Calculated properties

DFT-r2SCAN predicts that a missing O atom near the interface of noncrystalline SiO2 with the β-Ga2O3(-201) surface (1.0 Å into the β-Ga2O3 from interface 1) (remark: one site in one model; shallow levels aren't counted) has a stable charge with the Fermi level at the VBM of β-Ga2O3 of 2 e.

HISS gives Sn on Ga's site with added H near the interface of amorphous Al2O3 on β-Ga2O3(-201) (0.5 Å into the β-Ga2O3 from interface 1) (remark: one site in one model; shallow levels aren't counted; includes a wider rearrangement of the stack) a stable charge with the Fermi level at the VBM of β-Ga2O3 of 2 e and a stable charge with the Fermi level at the CBM of β-Ga2O3 of 0.00 e.